Simulation summary

BaSnO2 (space group Pmmn)
functional: DFT (r2SCAN)
directionally averaged hole effective mass (harmonic mean): 1.780 m_0

NaAg3SiSe4 (space group P-43m, cubic)
functional: MS1
theoretical energy band gap: 0.97 eV

RbNaMgO2 (space group C2/c, monoclinic), +1.5% equibiaxial strain in (001)
functional: r2SCAN+D3(BJ)
remark: without LO-TO splitting
highest Γ-point phonon frequency: 570 cm⁻¹

CaTi2Ir2 (space group I4/mmm, tetragonal)
functional: PBEsol+DMFT
maximum dynamically screened moment of a d shell in the paramagnetic state: 0.132 μB
largest unscreened (instantaneous) d-shell local moment: 1.590 μB
quasiparticle mass enhancement 1/Z: 1.118

Mg3Zn3SSe2Te3 (space group Pm, monoclinic)
functional: DFT (r2SCAN)
mean separation ⟨d⟩ between zinc and its 4 closest neighbors: 2.555 Å
mean separation ⟨d⟩ between magnesium and its 4 closest neighbors: 2.653 Å

Y2ZrN3 (space group P-3m1, trigonal), pressure: 16 GPa
functional: PBEsol+SOC
N(E) within ~0.2 eV of EF: 0.181 states/eV per atom

RbTaF3 (space group Pm-3m, cubic), -2.25% equibiaxial strain in (001)
functional: DFT (r2SCAN)
lowest ω_opt(Γ) (< 0 if imaginary): 77.08 cm⁻¹

Ti2Si (space group I4/mcm, tetragonal)
functional: hybrid DFT (HSE06)
enthalpy of formation: -0.75 eV per atom

Tl2PdHgBr6 (space group C2/m, monoclinic), in the Tl2PdHgCl6 lattice
functional: DFT (r2SCAN)
remark: without LO-TO splitting
highest Γ-point phonon frequency: 262 cm⁻¹

AsAt3 (space group R-3, rhombohedral)
functional: DFT (LDA)
remark: without LO-TO splitting
highest Γ-point phonon frequency: 186 cm⁻¹

VMoN (space group Imma, orthorhombic)
functional: DFT-PBEsol
N(E) within ~0.2 eV of EF: 0.505 states/eV per atom
direction-averaged ωp: 3.603 eV
direction-averaged resistivity scaling figure of merit (ρ0λ): 14.21 10⁻¹⁶ Ω m²

Be3P2 (space group P63/mmc, hexagonal)
functional: DFT (r2SCAN)
lowest ω_opt(Γ) (< 0 if imaginary): -270.9 cm⁻¹
average high-frequency dielectric constant: 9.309
orientationally averaged refractive index in the long-wavelength limit: 3.051
birefringence (ne − no): 0.274

AgHg2BSe4 (space group I-4, tetragonal), -1.6% equibiaxial strain in (001)
functional: DFT (r2SCAN)
out-of-plane strain ε⊥ for the (001) orientation: 2.177 %

GaVO4 (space group Cmcm)
functional: PET-OMAD-S (machine-learned potential)
polycrystalline shear modulus in the Voigt-Reuss-Hill approximation: 57.61 GPa
Young's modulus (Voigt–Reuss–Hill average): 144.7 GPa
Hill-averaged Poisson ratio: 0.256
vL (polycrystal): 6.287 km s⁻¹
speed of sound (shear waves, polycrystal): 3.600 km s⁻¹
Debye temperature from elastic constants: 527.6 K

InGa2Si (space group Pmmm, orthorhombic)
functional: DFT-PBEsol
remark: doubtful: the k-mesh, or the interpolation on it, may be too coarse
N(E) within ~0.2 eV of EF: 0.417 states/eV per atom
average Fermi velocity: 9.608 10⁵ m/s

Au7Sn (space group Fm-3m, cubic)
functional: MACE-MPA-0 (machine-learned potential)
enthalpy of formation: -0.01 eV per atom